DFT results

## Pb3BrCl5, 2D form
PET-OMat-S (machine-learned potential) results
remark: doubtful: the cell and its end members may not have kept one structure
enthalpy of mixing from the two-dimensional end members PbBr2 and PbCl2 of the same structure type: 0.073 meV/atom